First-principles data

* In<sub>3</sub>Al<sub>3</sub>NSb<sub>5</sub> [Pm]: PBE+D4 density of states within about 0.4 eV of the Fermi energy 0.197 states/eV per atom
* InAsAl<sub>2</sub>P<sub>4</sub> [P3m1]: GFN1-xTB (tight binding) modulus of rigidity (Hill average) 18.84 GPa, aggregate Young's modulus Y (VRH) 51.71 GPa, elastic stiffness c11 98.65 GPa, elastic stiffness c12 82.92 GPa, elastic stiffness c13 33.27 GPa, elastic stiffness c33 114.2 GPa
* Fe<sub>2</sub>PtPdNi<sub>4</sub> [Amm2]: EAM (force field) (remark: without LO-TO splitting) highest optical phonon frequency at Γ 281 1/cm
* In3AlP3As [P3m1]: DFT-LDA (remark: doubtful: it includes the strain energy of another functional's geometry) enthalpy of formation -0.3 eV atom⁻¹
* anatase-type SnO2 [I41/amd], -4.5% biaxial strain in the (100) plane: GGA-PBEsol effective mass of electrons 0.25 mₑ [measured: unstrained SnO2 (P42/mnm): electron mass = 0.3 m_e (density-of-states)]
* SnGeSi2O8 [P1], +3% biaxial strain in the (001) plane, other dimensions held: r²SCAN mean nearest-neighbour distance 1.689 angstrom, shortest center-to-vertex distance in the Ge coordination polyhedron 1.737 angstrom, distance from Ge to its farthest first-shell neighbor 1.754 angstrom
* HgZnS<sub>2</sub> [P6<sub>3</sub>mc], +2.4% uniaxial strain along [11-20]: r²SCAN avg. transverse strain ε<sub>T</sub> -0.793 %
* LuNi4Sn [F-43m], +1% biaxial strain in the (001) plane: GGA-PBE density of states within about 0.2 eV of the Fermi energy 0.843 states/eV per atom
* Ta<sub>3</sub>NbC<sub>4</sub> [I4/mmm], -2.25% uniaxial strain along [100], other dimensions held: GGA-PBEsol density of states within about 0.2 eV of the Fermi energy 0.309 states/eV per atom, E(ε) − E(0) 15.90 meV/atom, axial stress under uniaxial loading (tensile positive) -20.41 GPa
* VAlN [P4/nmm]: BLYP density of states within about 0.2 eV of the Fermi energy 0.578 states/eV per atom
* KMgSb [P4/nmm]: HSE06@PBE calculated electronic band gap 1.8 eV
* Janus SnSSe [P3m1]: vdW-DF-cx mean atomic volume 24 A^3/atom
* Pb<sub>3</sub>SnSTe<sub>3</sub> [P4/mmm], +1% biaxial strain in the (001) plane, other dimensions held: GGA-PBEsol E(ε) − E(0) 2.523 meV/atom, average in-plane normal stress (+ tensile, − compressive) 1.296 GPa
* Tl<sub>6</sub>AsSbO<sub>6</sub> [Cm], at 3 GPa: GGA-PBE unit cell dimension a 6.633 angstrom, cell parameter along the b axis 8.572 angstrom, c lattice constant 10.08 angstrom, crystal density 8.973 g cm⁻³, mean nearest-neighbour distance 2.204 angstrom, shortest center-to-vertex distance in the O coordination polyhedron 1.811 angstrom
* Al<sub>2</sub>AsBi [P3m1], on the lattice of Al2AsSb: PET-OMat-S (machine-learned potential) (remark: without LO-TO splitting) highest optical phonon frequency at Γ 355 1/cm
* K<sub>2</sub>ReCl<sub>3</sub>Br<sub>3</sub> [R3m]: r²SCAN (remark: doubtful) effective mass of electrons 1.68 mₑ